| compound | space group | system | method | remark | result |
|---|---|---|---|---|---|
| C15 ScIr2 | - | DFT-r2SCAN optimised crystal structure | r2SCAN | the lattice has imaginary phonons at 295 K in one or more functionals | v_F (Fermi-surface average) 3.18 ×10⁵ m/s |
| monoclinic ZrO2, space group P21/c, doped with aluminum (6.25% of cation sites) and containing 1.56% compensating oxygen vacancies | - | fully relaxed, single Zr30Al2O63 SQS | r²SCAN+rVV10 | - | density ρ 5.660 g/cm3; effective polar phonon frequency 351 1/cm |
| otherwise bare Si(001)-(2×1) with one C atom immediately beneath the site | - | reaction BH2* → BH* + H* (decomposition of an adsorbed fragment; the group's H moves to a surface Si atom that is three or more bonds from its site, and its B atom bonds to a surface Si atom that is two bonds from its site) at the two atoms of one dimer (Si-BH2 and Si-H), surface supercell of 2.36 nm² | r²SCAN+rVV10 | this method missed its lab check on barriers; the surface rearranged as it relaxed | E_act 0.87 eV; activation energy of the reverse reaction 1.11 eV |
| MgOs3B4 | Cmcm, no. 63 | DFT-r2SCAN optimised structure, a_0 < c_0 < b_0 | LAK + Boltzmann transport with a constant mean free path | the same calculation in r2SCAN missed its lab check; so anisotropic that a polycrystal's value can lie far from the mean | n_H(295 K) from the magnitude of the mean Hall coefficient 20.2 ×10²² cm⁻³; μ_Hall/ℓ (T = 295 K, MFP ℓ in nm) 0.177 cm2/V·s |
| I-for-S substitution in a freestanding 1T-phase SnS2 monolayer | - | - | dielectric-dependent range-separated hybrid r²SCAN | - | q at E_F = E_VBM + E_g/2 1 e; highest stable charge state 1 e; most negative stable charge state -1 e |
| PdP2 | C2/c, no. 15 | - | rev-vdW-DF2 | not checked against measurements; counts from a falsely ferromagnetic state of an element | formation free energy at 200 °C with harmonic phonons, referenced to solid Pd and black phosphorus -0.427 eV atom⁻¹; formation free energy at 300 °C with harmonic phonons, referenced to solid Pd and black phosphorus -0.422 eV atom⁻¹; formation free energy at 400 °C with harmonic phonons, referenced to solid Pd and black phosphorus -0.418 eV atom⁻¹ |
| scission of surface-bound CH3NCH into surface-bound CH3N and CH on the Al/Ni termination of NiAl(110) | - | - | harmonic transition-state theory on RPBE//rev-vdW-DF2 | - | lg(k_fwd/s⁻¹) at 200 °C 2.1; lg(k_fwd/s⁻¹) at 300 °C 4.0; lg(k_fwd/s⁻¹) at 400 °C 5.4; lg(k_rev/s⁻¹) at 300 °C, site-normalised, unit coverages 2.1 |
| W_Mo–H_ad defect pair in a free-standing trigonal-prismatic (2H) MoSe2 monolayer | - | - | r²SCAN+rVV10 | the same atoms are lower as another defect; such values missed their lab check | (+/0) level relative to the valence band maximum 0.71 eV; (+/0) level's depth below the conduction band minimum 0.87 eV; charge-state transition energy E(+1/0) on the absolute vacuum scale -4.88 eV; (0/−) level relative to the valence band maximum 1.53 eV; (0/−) level's depth below the conduction band minimum 0.04 eV; charge-state transition energy E(0/-1) on the absolute vacuum scale -4.05 eV |
| a-InGaZnO4 | - | O atom (neighbours Zn at 1.92 Å (which has 4 O), In at 2.06 Å (5 O), In at 2.18 Å (6 O); 2.48 Å from the defect) at interstitial H (charge 0; as H on metal; nearest metals Zn at 1.7 Å, Zn at 1.8 Å, In at 2.4 Å, Zn at 2.5 Å and In at 3.2 Å) | LAK on r²SCAN geometries | a learned potential made the glass; this form is never the stable one in HSE06 | s-channel spin population in the atom's projector augmented-wave sphere 0.003 electrons; spin-up minus spin-down p occupancy of the atom's PAW sphere 0.100 electrons |
| methylated a-SiO2 (SiOCH model) with 2.8 Si-CH3 and 1.4 OH per nm² | - | H2O adsorbed on a full inhibitor layer of acetic acid (bound by AcOH + OH* → C2H3O2* + H2O; 0.7 per nm²), A = 1.45 nm², P = 10 Pa | transition-state theory on rev-vdW-DF2//r²SCAN+rVV10 | r2SCAN+rVV10 missed its lab check on layers' densities and losses; one patch of a glass that a learned potential made; the slab may have a lower form | log10 of the equilibrium fractional coverage by the intact molecule at 250 °C, ignoring reactions -6.9 |
| Si(100)-(2×1), with one H on each dimer atom | - | surface Si atom (bonded to H and 2 Si, and to C of the adsorbate; 0.1 Å above the adsorbate-free surface's top heavy atom; one of 2 alike) beside reacted CO (inserted into a surface Si-Si bond), coverage 0.85 per nm² | PBEsol ΔSCF on r²SCAN+rVV10 geometries | other products may be lower | Si 2p3/2 core ionization energy (relative to the vacuum level of the surface with no adsorbate, calibrated using one experimental peak) 104.23 eV; Si 2p3/2 binding energy shift relative to the substrate peak 0.24 eV |
| dissociative electron ionisation of an isolated GaH3 molecule into GaH2⁺, atomic hydrogen and 2 outgoing electrons | - | - | B2GP-PLYP-D3(BJ)//ωB97X-D3(BJ) | not checked against measurements | thermochemical threshold E_th(0 K) 10.31 eV |